{"compound": "m-ZrO2", "system": "N_O–Ta_Zr complex, charge +1, spin 1/2, on the O site with 3 Zr at a mean 2.09 Å, about C1 symmetry, nucleus: Zr with 6 O at 2.06 to 2.25 Å and 1 N at 2.18 Å, 2.18 Å from the atom with the most spin", "method": "HSE06", "remark": "hardly checked against measurements for such a metal; this charge is never the stable one; the isotropic part lacks core polarization", "Zr-91 spin-dipolar hyperfine constant A_dip (A∥ = A_iso + 2A_dip) [MHz]": -1.37}
{"compound": "ordered Hf0.5Zr0.5O2", "space_group": "Pc", "system": "Al_Zr–F_O complex, polar orthorhombic phase, Hf and Zr in alternate (001) planes, charge -1, spin 1/2, on the O site with 1 Hf and 2 Zr at a mean 2.11 Å, about C1 symmetry, nucleus: Zr with 7 O at 2.06 to 2.29 Å, 3.49 Å from the atom with the most spin", "method": "DD-PBE0 on HSE06 geometries", "remark": "hardly checked against measurements for such a metal; the orbital term is left out, and may be large; the isotropic part lacks core polarization", "Zr-91 spin-dipolar hyperfine constant A_dip (A∥ = A_iso + 2A_dip) [MHz]": -1.96}
{"compound": "monoclinic HfO2", "system": "Al_Hf–Zr_Hf complex, charge 0, spin 1/2, about C1 symmetry, nucleus: Zr with 7 O at 2.05 to 2.42 Å, part of the defect, 4.75 Å from the atom with the most spin", "method": "DD-PBE0 on HSE06 geometries", "remark": "a lower, rearranged state exists; the isotropic part lacks core polarization", "Zr-91 spin-dipolar hyperfine constant A_dip (A∥ = A_iso + 2A_dip) [MHz]": -0.09}
{"compound": "zircon-type ZrSiO4", "system": "N_O–V_O complex, charge 0, spin 1/2, about Cs symmetry, nucleus: Zr with 1 N at 2.11 Å and 7 O at 2.14 to 2.34 Å, 3.55 Å from the atom with the most spin", "method": "PBEsol on HSE06 geometries", "remark": "this charge is never the stable one; the isotropic part lacks core polarization", "Zr-91 spin-dipolar hyperfine constant A_dip (A∥ = A_iso + 2A_dip) [MHz]": -4.65}